Simulation summary

1. rhombohedral Co₄SiGe₃ [R3], Ga_Si, 1/4 substitution: LDA (remark: doubtful: it includes the strain energy of another functional's geometry) substitution energy 0.4 eV
2. hexagonal TaNbSe₂Te₂ [P6̄m2], Bi_Se, 1/8 substitution: GGA-PBE (remark: doubtful) electronic density of states near the Fermi level (within about 0.4 eV) 0.817 states/eV per atom
3. rhombohedral MgCdS₂ [R3m]: SevenNet-0+D3(BJ) (machine-learned potential) mean atomic volume 24 Å3/atom
4. alpha-quartz silicon(IV) oxide, (0001) facet, 9.1 Å slab: r²SCAN surface energy σ 2.6 J m⁻²; vs observed: SiO2 (quartz, P3121): mean surface energy 0.78 J/m² (powder)
5. orthorhombic TiTaSi₄ [Amm2], neutral V_Si (site 2 of 4), 30-atom supercell: GGA-PBEsol electronic density of states near the Fermi level (within about 0.4 eV) 0.318 states/eV per atom
6. trigonal In₃GaSe₄ [P3m1], Bi_Se (site 3 of 4), 1/16 substitution: PW91 (remark: doubtful: the moment doesn't fit the electron count, so bands are partly filled on this k-mesh) computed HOMO-LUMO energy gap ΔEHL 0.000 eV
7. cubic ZnCdMn₄S₈ [F4̄3m]: GGA-PBE (remark: doubtful: the cell and its end members may not have kept one structure) energy relative to the composition-weighted average of ZnMn₂S₄ and CdMn₂S₄ in their Fd3̄m forms 19.62 meV per atom
8. tetragonal In₂AlP₃ [I4̄m2], (100) facet, 8.1 Å slab: HSE06@PBE EA 3.8 eV
9. tetragonal Si₂GeSn [P4̄m2], Ga_Sn, +2% (001) epitaxial strain, dopant fraction 1/8: LDA (remark: doubtful: it includes the strain energy of another functional's geometry) substitution energy 0.0 eV
10. SnGe3 [R3m], (11-20) surface, 6.3 Å film, hydrogen-capped: GGA-PBEsol valence band maximum below the vacuum level 4.6 eV
11. monoclinic SnGeSi₁₀ [Cm], neutral V_Si (site 2 of 6), 36-atom supercell: LDA net μ_spin per cell 0.000 μ_B, maximum spin magnetic moment on a single atom 0.000 μ_B
12. Cd2Zn3S3Se2 [Cm], As substituting for S (next to 4 Zn), 1 in 9: HSE (remark: doubtful) net μ_spin per cell 0.000 μ_B, maximum spin magnetic moment on a single atom 0.062 μ_B